DFT-HSE06 gives AlB$_5$Sb$_6$ (Amm2) (remark: doubtful: the step to a band edge, which was taken from another method's bands, may not hold here) a theoretical energy band gap of 0.00 eV.